vdW-DF2 predicts that Al(OMe)3 adsorbed on bare Cu(111) (non-dissociative adsorption, θ = 1.14 nm⁻²) has a shortest adsorbate–surface Al–Cu distance of 2.59 Å.
rev-vdW-DF2 gives AlH3Cl on Al-terminated θ-CuAl2(001) a shortest Al-Cu distance (adsorbate Al, surface Cu) of 2.48 Å, a nearest-neighbour distance from adsorbate Al to surface Al of 2.73 Å, a shortest Cl-Al distance (adsorbate Cl, surface Al) of 2.53 Å, a shortest H-Al distance (adsorbate H, surface Al) of 1.76 Å, an aluminum–chlorine bond length in the adsorbate of 2.28 Å and a longest Al-H bond length in the adsorbate of 1.77 Å.